Simulation summary

According to r²SCAN+rVV10, the reaction SiH2CH3* → SiH* + CH4(g) (elimination from an adsorbed fragment; the group's CH3 leaves with one of its own H atoms) at the two atoms of one dimer (Ge-SiH2CH3 and Ge-H) on otherwise H-saturated Si(001)(2×1) (surface cell area 2.36 nm²) has a ZPE correction to E$_{a}$ of -0.07 eV and a ZPE correction to the reaction energy, with separated products as the final state of -0.02 eV.
According to r²SCAN+rVV10, the reaction O-H* + AlMe2(OiPr) → O-AlMe(OiPr)* + CH4 (first ligand exchange) on hydroxylated hexagonal La2O3(0001), with 10.0 OH per nm² (1.20 nm² cell) has a change in activation energy on including ZPE, with the adsorbed state as the initial state of -0.07 eV, a change in the transition-state energy on including ZPE, versus separated reactants of -0.05 eV, a change in zero-point energy on adsorption, before reaction of 0.02 eV and a zero-point vibrational contribution to the energy of reaction, from isolated reactants to isolated products of 0.02 eV.
At the r²SCAN+rVV10 level, the reaction C (second layer) + Si (top layer) → C (top layer) + Si (second layer) (direct exchange between the top two layers; the two bonded atoms swap places directly, with no adatom or vacancy to help) on unpassivated, adsorbate-free Si(001) surface, 2×1 (surface cell area 2.36 nm²) (remark: a bare dimer is flat rather than buckled in some state; a structure isn't fully relaxed; its electronic state is in doubt) shows a zero-point correction to the activation barrier (from an intermediate) of -0.02 eV.
According to r²SCAN+rVV10, the reaction PH3(g) → PH2* + H* (dissociative adsorption) at the two atoms of one dimer (bare Ge and bare Ge) on clean Si$_{0.75}$Ge$_{0.25}$(001)-(2×1) strained to Si (−1.0%) (surface cell area 2.36 nm²) (remark: one random arrangement of the alloy; the adsorbed state is at another site) has a change in activation energy on including ZPE, with the adsorbed state as the initial state of -0.11 eV and a change in zero-point energy on adsorption, before reaction of 0.09 eV.
At the r²SCAN+rVV10 level, the reaction OH* + CF3COOH → O2CCF3* + H2O (surface group's replacement) on anatase TiO$_{2}$(001) with a terminal hydroxyl coverage of 4.7 OH/nm² (surface cell area 1.28 nm²) (remark: the saddle covers only a later part of the step) shows a change in activation energy on including ZPE, with the adsorbed state as the initial state of 0.01 eV and a change in the transition-state energy on including ZPE, versus separated reactants of 0.02 eV.
According to r²SCAN+rVV10, the reaction H2(g) + Br* → H* + HBr(g) (exchange with a surface group; the two bonds swap partners) at a surface Ge atom on bromine-covered germanium (001) 2×1 surface (surface cell area 2.56 nm²) has a change in activation energy on including ZPE, with the adsorbed state as the initial state of 0.04 eV, a change in the transition-state energy on including ZPE, versus separated reactants of 0.07 eV, a change in zero-point energy on adsorption, before reaction of 0.03 eV and a zero-point vibrational contribution to the energy of reaction, from isolated reactants to isolated products of 0.06 eV.
At the r²SCAN+rVV10 level, the reaction SiH4(g) + H* → SiH3* + H2(g) (exchange with a surface group; the molecule's Si atom gives one of its own H atoms to the leaving group, and takes the surface's) at a surface Si atom on hydrogen-covered silicon (001)-2×1 surface with a single subsurface phosphorus atom immediately under the reacting site (surface cell area 2.36 nm²) shows a change in activation energy on including ZPE, with the adsorbed state as the initial state of -0.13 eV, a change in the transition-state energy on including ZPE, versus separated reactants of -0.09 eV, a change in zero-point energy on adsorption, before reaction of 0.04 eV and a zero-point vibrational contribution to the energy of reaction, from isolated reactants to isolated products of -0.10 eV.
According to r²SCAN+rVV10, the etch step (*Ge)(*Si)(*SiF)SiF → the surface without it + SiF2(g) (SiF2 leaving, with its neighbour's F; Ge in place of one of the site's Si neighbours) on Si(100)-(2×1), with one F on each dimer atom (1.18 nm² cell) (remark: the saddle covers only part of the step) has a ZPVE correction to the reaction barrier of -0.09 eV.